{"compound": "hydroxylated α-cristobalite SiO2(101) with 4.9 single silanols per nm²", "system": "reaction Hf-O-H* + SiH3(NiPr2) → Hf-O-SiH3* + HNiPr2 (next cycle's ligand exchange; following O-H* + HfCl4 → O-HfCl3* + HCl and then O-HfCl3* + H2O → O-HfCl2(OH)* + HCl and then O-HfCl2(OH)* + H2O → O-HfCl(OH)2* + HCl and then O-HfCl(OH)2* + H2O → O-Hf(OH)3* + HCl; the grafted Hf is bonded to one O and one OH of the surface), A = 1.63 nm² per surface cell", "method": "rev-vdW-DF2//r²SCAN+rVV10", "remark": "r2SCAN+rVV10 missed its lab check on barriers", "energy barrier measured from the adsorbed state [eV]": 0.35, "relative energy of the transition state (zero = separated reactants) [eV]": -0.42, "reverse reaction barrier relative to the adsorbed product state [eV]": 0.97, "E_a,overall incl. desorption (largest energy increase from any state to a later one) [eV]": 0.69}
{"compound": "otherwise clean Si (001)-2×1 surface with −1.5% in-plane lattice strain", "system": "reaction SiH2Cl* → SiHCl* + H* (decomposition of an adsorbed fragment; the group's H moves to a surface Si atom that is three or more bonds from its site, and its Si atom bonds to a surface Si atom that is two bonds from its site) at the two atoms of one dimer (Si-SiH2Cl and Si-Cl), A = 2.29 nm² per surface cell", "method": "r²SCAN+rVV10", "remark": "this method missed its lab check on barriers; a lower path may exist", "ΔE‡ [eV]": 1.55, "activation energy for the back reaction [eV]": 2.44}